First-principles data

[rev-vdW-DF2] a vacancy of W in free-standing monolayer WSSe (Janus 2H) (remark: such values missed their lab check): ε(1-/2-) − E_v = 1.98 eV, E_c − ε(1-/2-) = -0.24 eV, ε(-1/-2) − E_vac = -3.66 eV
[HSE06 hybrid DFT] zinc oxide, carbon interstitial (C_i) (remark: a lower state may be missing; the host's gap may be too narrow; this method missed its lab check): ε(4+/2+) − E_v = 1.40 eV, E_c − ε(4+/2+) = 1.14 eV, ε(2+/1+) − E_v = 1.80 eV, E_c − ε(2+/1+) = 0.75 eV
[r2SCAN+rVV10] S-substitutional Te in freestanding ML 1T-HfS2 (remark: depends on the cell's size; one charge is never the lowest in HSE06 (negative U); such values missed their lab check): ε(1+/0) − E_v = -0.04 eV, E_c − ε(1+/0) = 1.66 eV, ε(+1/0) − E_vac = -6.74 eV
[G0W0@r2SCAN + r2SCAN relaxation energies] α-silicon nitride in P31c, substitutional germanium on the silicon site (Ge_Si), substitutional on Wyckoff letter c (multiplicity 6), nitrogen coordination number 4, mean neighbour distance 1.74 Å (remark: the host's gap may be too narrow; not converged with the cell's size; not checked against measurements): ε(0/2-) − E_v = 5.36 eV
[HSE06 hybrid DFT] HfO2 in Pca21, Ag on Hf's site (remark: less sure for a partly filled d or f shell; the host's gap may be too narrow): ε(0/1-) − E_v = 1.14 eV, E_c − ε(0/1-) = 4.93 eV, ε(1-/2-) − E_v = 1.84 eV, E_c − ε(1-/2-) = 4.23 eV, ε(2-/3-) − E_v = 2.98 eV, E_c − ε(2-/3-) = 3.10 eV
[DD-RSH-CAM] ordered Hf0.5Zr0.5O2 in Cmmm, substitutional sodium on the zirconium site (Na_Zr): ε(1+/0) − E_v = 1.19 eV, E_c − ε(1+/0) = 5.26 eV, ε(0/2-) − E_v = 1.87 eV, E_c − ε(0/2-) = 4.58 eV, ε(2-/3-) − E_v = 1.92 eV, E_c − ε(2-/3-) = 4.53 eV
[HISS] IGZO in P2/m, substitutional nitrogen on the oxygen site (N_O), cation-ordered model, O sublattice site surrounded by 2 Ga + 2 Zn at 1.99 Å on average, spin moment 1 μB at charge +2 and 2 μB at charge +1, higher-energy local minimum at charge +1 (remark: one charge is never the lowest (negative U); this method missed its lab check): ε(2+/1+) − E_v = 3.82 eV, E_c − ε(2+/1+) = 0.22 eV
[G0W0@r2SCAN + r2SCAN+rVV10 relaxation energies] ordered In0.75Al0.25As in P-43m, substitutional germanium on the arsenic site (Ge_As), alloy with an ordered atomic arrangement (remark: not converged with the cell's size; spin-orbit coupling matters here, and is left out; not checked against measurements): ε(0/1-) − E_v = 0.16 eV
[DD-r2SCAN] α-alumina, carbon interstitial (C_i), μ_tot(q = 0) = 0 μB, μ_tot(q = -1) = 1 μB (remark: a lower electronic state was found): ε(0/1-) − E_v = 5.89 eV, E_c − ε(0/1-) = 4.26 eV
[r2SCAN+rVV10] O on an outer site of S in free-standing monolayer TiS3 (remark: an unsure charge correction; such values missed their lab check): ε(0/2-) − E_v = 1.16 eV, E_c − ε(0/2-) = -0.64 eV, ε(0/-2) − E_vac = -4.43 eV
[HSE06 hybrid DFT] rutile MgF2 in P42/mnm, interstitial Al (remark: a lower state may be missing; the host's gap may be too narrow; this method missed its lab check): ε(3+/1+) − E_v = 6.50 eV, E_c − ε(3+/1+) = 2.97 eV
[r2SCAN+rVV10 with spin–orbit coupling] S-substitutional Cl in freestanding ML 1T-PtS2 (remark: such values missed their lab check): ε(1+/0) − E_v = 0.96 eV, E_c − ε(1+/0) = 1.06 eV, ε(+1/0) − E_vac = -5.64 eV, ε(0/1-) − E_v = 2.01 eV, E_c − ε(0/1-) = 0.01 eV, ε(0/-1) − E_vac = -4.59 eV